| compound | space group | functional | Curie–Weiss temperature [K] |
|---|---|---|---|
| Eu<sub>11</sub>Zn<sub>6</sub>As<sub>12</sub> | C2/m | r2SCAN+U | 25 |